formula  symmetry  functional  remark  net magnetization [μB/atom]
Zr12Sn3MoO32  I-43m  r2SCAN  the magnetic order is undecided  0.04